Simulation summary

[DD-RSH-CAM] SrMg2Sb2 (space group P-3m1), vacant Sb site (Vac_Sb) (remark: further charges may be stable): (2+/+) double donor level above the valence band = 0.14 eV, (2+/+) double donor level below the conduction band = 1.47 eV
[HSE] CaGa2P2 (space group P6_3/mmc), interstitial H (H_i): (0/−) acceptor level above the valence band = 0.01 eV, (0/−) acceptor level below the conduction band = 0.75 eV